DFT results

At the ωB97M-V/SMD//B3LYP-D4 with no outer waters level, [Cu(H2O2)(O2)(H2O)4]+ in water (octahedral, triplet, ligand bound by 1 O and 1 OH, protonated at O and coordinated O; ligand, in any protonation state: peroxide) (remark: a ligand is largely a radical, so the oxidation state is only formal) shows a highest occupied MO energy of -8.781 eV, a LUMO level (possibly a diffuse orbital) of -0.848 eV, a ΔE_solv (continuum model) of -338.4 kJ/mol and a dipole moment μ about the centre of mass of 9.38 D.

According to r2SCAN, an extra Br atom in amorphous W2N (mean over cells, without zero-point energy) (remark: not checked against measurements; the glass itself settled at a saddle, which makes this unsure; an unconverged hop may be higher; leaves out a cell with no converged saddle; for H in metallic glasses such barriers are mostly above the measured ones; a learned potential made the glass) has a permeability activation energy EΦ per atom referenced to Br2(g) of 5.62 eV.

According to r2SCAN, Bi impurity at the coincidence interface of (111)-oriented Cu and (0001)-oriented Ti (one solute atom per 0.66 nm², matched at 4:3 surface cells, rotated by 30°, Ti strained by -0.6% and -0.6%) (remark: not checked against measurements; an idealized interface, with no sites tried inside the Ti) has a lowest segregation energy, referenced to a substitutional site in bulk Cu (negative values favour segregation) of -0.42 eV.

At the r2SCAN level, F trapped at a vacancy of C in Mo2C (space group Pbcn) (F next to 4 Mo and 2 C) (remark: rough, from a coarse k-mesh) shows a V_rel of 5.5 Å3.